Calculated properties

Pb4SnS5 (space group C2/m), (010) surface, 4.1 Å film; r2SCAN+rVV10; surface energy per unit area: 0.31 J/m²
Ta4VN5 (space group P-6m2), neutral Ta vacancy (site 2 of 2), 40-atom cell; GGA-PBEsol; near-Fermi-level density of states (DOS, window half-width ≈ 0.4 eV): 0.220 states/eV per atom; DOS spin polarization near EF: 2.39 %; total magnetization of the cell: 0.442 μB; maximum spin magnetic moment on a single atom: 0.046 μB